| Crystal | Space group | Case | Theory | Lowest optical phonon at the zone centre (negative if imaginary) [cm⁻¹] |
|---|---|---|---|---|
| trigonal In2Al2N3P | P3m1 | - | r2SCAN meta-GGA | 37.50 |
| Ta6Te3S | Amm2 | -2% uniaxial strain along [010] | r2SCAN+D3(BJ) | 32.30 |